Task: estimate the RPBE//rev-vdW-DF2 result for the reaction SiH2OH* → SiHOH* + H* on Ru(10-11) (remark: the barrier may be far too high, as the path may not begin at the reactant's lowest pose).
Answer: transition-state energy relative to the adsorbed reactant 0.61 eV

Q: What does HSE06 ΔSCF on r2SCAN+rVV10 geometries give for an Al atom (in CH3AlCl; bonded to C and Cl, and to Cl of the surface) of reacted AlMe2Cl (split into CH3AlCl2 (with Cl from the slab, with no bond to the surface) and CH3 (on Si)) on dimerized Si(100) (2×1) with a monolayer of Cl, one on each dimer atom (adsorbed at a surface density of 0.85 × 10¹⁴ per cm²) (remark: its lab check passed, but had no case like this; its calibration, in a metal, may not carry over; other products may be lower)?
A: The EB(Al 2p3/2) (adsorbate-free surface E_vac = 0, calibrated to one experimental line) is 80.32 eV.